Computed values

Formula  System  Functional  Shortest bond length from Mn to ammonia [Å]  Longest bond length from Mn to ammonia [Å]
[Mn(NH3)6]³⁺ in aqueous solution  octahedral coordination, spin multiplicity 5  B3LYP-D4/C-PCM with no outer waters  2.052  2.290